DFT results

- the transition state of the gas-phase oxidative addition IrCl(CO)3 + CH4 → IrH(CH3)Cl(CO)3, singlet path: ωB97X-D3(BJ) C-H distance (breaking bond) 1.48 Å, C-H Mayer bond order (breaking bond) 0.45, Ir-C distance (forming bond) 2.27 Å, Ir-C Mayer bond order (forming bond) 0.50, Ir-H distance (forming bond) 1.64 Å, Ir-H Mayer bond order (forming bond) 0.51
- the transition state of the gas-phase abstraction Al(C2H5)3 + NH2 → Al(C2H4)(C2H5)2 + NH3, doublet path: ωB97X-D3(BJ) C-H distance (breaking bond) 1.31 Å, C-H Mayer bond order (breaking bond) 0.61, N-H distance (forming bond) 1.45 Å, N-H Mayer bond order (forming bond) 0.31
- the transition state of the gas-phase abstraction Cu(dmap)2 + CH3 → Cu(CH3N(CH3)CHCH(CH3)O)(dmap) + CH4, singlet path; dmap: 1-dimethylamino-2-propoxide: ωB97X-D3(BJ) C-H distance (breaking bond) 1.72 Å, C-H Mayer bond order (breaking bond) 0.25, C-H distance (forming bond) 2.25 Å, C-H Mayer bond order (forming bond) 0.08
- reactant complex of the gas-phase abstraction Ti(N(CH3)2)2Cl2 + CH3 → Ti(CH3NCH2)(N(CH3)2)Cl2 + CH4, doublet: ωB97X-D3(BJ) C-H distance (bond that the reaction breaks) 1.11 Å, C-H Mayer bond order (bond that the reaction breaks) 0.94, C-H distance (bond that the reaction forms) 3.31 Å, C-H Mayer bond order (bond that the reaction forms) 0.00
- product complex of the gas-phase abstraction Pt(CH3)2(cod) + O → Pt(CH2)(CH3)(cod) + OH, triplet; cod: 1,5-cyclooctadiene: ωB97X-D3(BJ) C-H distance (bond that the reaction breaks) 2.77 Å, C-H Mayer bond order (bond that the reaction breaks) 0.00, O-H distance (bond that the reaction forms) 0.97 Å, O-H Mayer bond order (bond that the reaction forms) 0.96
- gas-phase abstraction Ti(CH3)2Cp2 + Cl → Ti(CH2)(CH3)Cp2 + HCl: ωB97X-D3(BJ) C-H distance (reacting bond in the first reactant) 1.10 Å, C-H Mayer bond order (reacting bond in the first reactant) 0.91, Hirshfeld charge on the Ti in the first reactant 0.34 e, Hirshfeld charge on the C at the reaction site in the first reactant -0.28 e
- bimolecular gas-phase abstraction step CF3 + Sn(CH3)4 → CHF3 + Sn(CH2)(CH3)3: ωB97X-D3(BJ) C-H distance (reacting bond in the first reactant) 1.10 Å, C-H Mayer bond order (reacting bond in the first reactant) 0.95, Hirshfeld charge on the Sn in the first reactant 0.52 e, Hirshfeld charge on the C at the reaction site in the first reactant -0.26 e
- bimolecular gas-phase abstraction step NH2 + SiCl(CH3)3 → NH3 + SiCl(CH2)(CH3)2: ωB97X-D3(BJ) C-H distance (reacting bond in the first reactant) 1.10 Å, C-H Mayer bond order (reacting bond in the first reactant) 0.93, Hirshfeld charge on the C at the reaction site in the first reactant -0.24 e
- the gas-phase abstraction Ir(EtCp)(CO)2 + OH → Ir(cyclo[C(CHCH3)CHCHCHCH])(CO)2 + H2O: ωB97X-D3(BJ) C-H distance (reacting bond in the first reactant) 1.10 Å, C-H Mayer bond order (reacting bond in the first reactant) 0.94, Hirshfeld charge on the Ir in the first reactant 0.04 e, Hirshfeld charge on the C at the reaction site in the first reactant -0.07 e
- pre-abstraction complex for Ta(CH3O)5 + O → Ta(CH3O)4(HCHO) + OH (gas phase), triplet: ωB97X-D3(BJ) C-H distance (bond that the reaction breaks) 1.10 Å, C-H Mayer bond order (bond that the reaction breaks) 0.97, O-H distance (bond that the reaction forms) 2.80 Å, O-H Mayer bond order (bond that the reaction forms) 0.00
- gas-phase abstraction TS for Al(CH3)3 + O → Al(CH2)(CH3)2 + OH, triplet path: ωB97X-D3(BJ) C-H distance (breaking bond) 1.30 Å, C-H Mayer bond order (breaking bond) 0.52, O-H distance (forming bond) 1.21 Å, O-H Mayer bond order (forming bond) 0.43
- gas-phase abstraction Cu(Me-amd) + CH3 → Cu(CH3NC(CH2)NCH3) + CH4, Me-amd: N,N'-dimethylacetamidinate: ωB97X-D3(BJ) C-H distance (reacting bond in the first reactant) 1.10 Å, C-H Mayer bond order (reacting bond in the first reactant) 0.94, Hirshfeld charge on the Cu in the first reactant 0.38 e, Hirshfeld charge on the C at the reaction site in the first reactant -0.11 e
- the product complex of the gas-phase abstraction Ir(MeCp)(chd) + F → Ir(cyclo[C(CH2)CHCHCHCH])(chd) + HF, doublet; chd: 1,3-cyclohexadiene: ωB97X-D3(BJ) C-H distance (bond that the reaction breaks) 2.90 Å, C-H Mayer bond order (bond that the reaction breaks) 0.00, F-H distance (bond that the reaction forms) 0.95 Å, F-H Mayer bond order (bond that the reaction forms) 0.91
- gas-phase abstraction MoH2(EtCp)2 + OH → MoH2(cyclo[C(CHCH3)CHCHCHCH])(EtCp) + H2O: ωB97X-D3(BJ) C-H distance (reacting bond in the first reactant) 1.10 Å, C-H Mayer bond order (reacting bond in the first reactant) 0.94, Hirshfeld charge on the Mo in the first reactant 0.35 e, Hirshfeld charge on the C at the reaction site in the first reactant -0.07 e
- Co(tmeda)Cl2 + CH3 → Co(CH3N(CH2)CH2CH2N(CH3)CH3)Cl2 + CH4 in the gas phase, tmeda: tetramethylethylenediamine: ωB97X-D3(BJ) C-H distance (reacting bond in the first reactant) 1.10 Å, C-H Mayer bond order (reacting bond in the first reactant) 0.95, Hirshfeld charge on the Co in the first reactant 0.26 e, Hirshfeld charge on the C at the reaction site in the first reactant -0.06 e
- gas-phase reaction of platinum acetylacetonate, Pt(acac)2, with atomic chlorine to form Pt(CH3C(O)CHC(CH2)O)(acac) and HCl, acac: acetylacetonate: ωB97X-D3(BJ) C-H distance (reacting bond in the first reactant) 1.10 Å, C-H Mayer bond order (reacting bond in the first reactant) 0.96, Hirshfeld charge on the Pt in the first reactant 0.34 e, Hirshfeld charge on the C at the reaction site in the first reactant -0.11 e
- transition state of the gas-phase abstraction Ir(cod)Cp + CH3 → Ir(cyclo[CH2CH2CHCHCH2CHCHCH])Cp + CH4, doublet path; cod: 1,5-cyclooctadiene: ωB97X-D3(BJ) C-H distance (breaking bond) 1.28 Å, C-H Mayer bond order (breaking bond) 0.55, C-H distance (forming bond) 1.43 Å, C-H Mayer bond order (forming bond) 0.49
- gas-phase oxidative addition Ir(C2H4)(acac) + CH4 -> IrH(C2H4)(acac)(CH3) (acac = acetylacetonate), acac: acetylacetonate: ωB97X-D3(BJ) C-H distance (broken bond, in the product) 2.19 Å, C-H Mayer bond order (broken bond, in the product) 0.06, Ir-C distance (new bond in the product) 2.06 Å, Ir-C Mayer bond order (new bond in the product) 0.99, Ir-H distance (new bond in the product) 1.52 Å, Ir-H Mayer bond order (new bond in the product) 0.94
- reactant complex of the gas-phase abstraction Ru(cymene)(chd) + OH → Ru(cyclo[C(CH(CH2)(CH3))CHCHC(CH3)CHCH])(chd) + H2O, doublet; chd: 1,3-cyclohexadiene, cymene: p-cymene: ωB97X-D3(BJ) C-H distance (bond that the reaction breaks) 1.10 Å, C-H Mayer bond order (bond that the reaction breaks) 0.95, O-H distance (bond that the reaction forms) 2.68 Å, O-H Mayer bond order (bond that the reaction forms) 0.00